| compound | system | theory | remark | result |
|---|---|---|---|---|
| C_Si substitutional defect at the Σ11 (113) symmetric [1-10]-tilt grain boundary in fluorite CoSi2 | most compressed Si substitutional site, solute coverage 1/0.94 nm⁻² | r²SCAN | not checked against measurements | impurity segregation energy with respect to a substitutional lattice site in bulk CoSi2 (negative if bound) -1.40 eV |
| B_Si at the CoSi2(111)/β-Si3N4(0001) coincidence interface (Si-terminated CoSi2) | solute on an Si site 2.3 Å from the interface, one per 0.49 nm², 4:1 cell match, 0° rotation, Si3N4 strain -1.2% and -1.2% | r²SCAN | not checked against measurements; an idealized interface, with no sites tried inside the Si3N4 | impurity segregation energy with respect to a substitutional lattice site in bulk CoSi2 (negative if bound) -1.03 eV |
| P substituting for Si at the coincidence interface of Si-terminated CoSi2(111) with two sheets of graphene | one solute atom per 1.10 nm², matched at 3:7 surface cells, rotated by 10.9°, graphene strained by 0.1% and 0.1% | RPBE+D4 | not checked against measurements; an idealized interface, with no sites tried inside the graphene | solute binding energy at the most stable site relative to a substitutional site in bulk CoSi2, negative if bound -0.81 eV |
| P substituting for Co at the coincidence interface of Si-terminated CoSi2(111) with Ta-terminated WC-type TaN(0001) | substituting for Co 1.8 Å from the interface plane, one solute atom per 0.86 nm², matched at 7:12 surface cells, rotated by 10.9°, TaN strained by -2.2% and -2.2% | r²SCAN | not checked against measurements; an idealized interface, with no sites tried inside the TaN | impurity segregation energy with respect to a substitutional lattice site in bulk CoSi2 (negative if bound) 0.47 eV |
| Al substituting for Co at the coincidence interface of Si-terminated CoSi2(111) with Ti(0001) | 1 solute per 0.86 nm², 7:12 surface unit cell match, twist angle 10.9°, Ti strain -2.2% and -2.2% | r²SCAN | not checked against measurements; an idealized interface, with no sites tried inside the Ti; the partner has distorted; the host has moments that may be an artifact; the interface was relaxed in a higher electronic state | solute binding energy at the most stable site relative to a substitutional site in bulk CoSi2, negative if bound -0.46 eV |
| C in place of Si at the coincidence phase boundary where Si-terminated CoSi2(111) meets Si-terminated 3C-SiC(111) | solute coverage 1 atom per 1.10 nm², 9:13 coincidence cell, 13.9° rotation, SiC strained 1.5% and 1.5% | r²SCAN | not checked against measurements; an idealized interface, with no sites tried inside the SiC | solute binding energy at the most stable site relative to a substitutional site in bulk CoSi2, negative if bound -1.72 eV |
| Si substituting for Co at the coincidence interface of Si-terminated CoSi2(111) with N-terminated wurtzite AlN(000-1) | substituting on the most open Co site, one antisite atom per 1.10 nm², matched at 9:13 surface cells, rotated by 13.9°, AlN strained by 0.7% and 0.7% | r²SCAN | not checked against measurements; an idealized interface, with no sites tried inside the AlN | impurity segregation energy with respect to a substitutional lattice site in bulk CoSi2 (negative if bound) -0.03 eV |
| Si substituting for Co at the coincidence interface of Si-terminated CoSi2(111) with bcc Ta(110) | substituting for Co 1.6 Å from the interface plane, one antisite atom per 1.22 nm², matched at 5:8 surface cells, rotated by 24.7°, Ta strained by 0.5% and -1.5% | r²SCAN | not checked against measurements; an idealized interface, with no sites tried inside the Ta | impurity segregation energy with respect to a substitutional lattice site in bulk CoSi2 (negative if bound) 0.27 eV |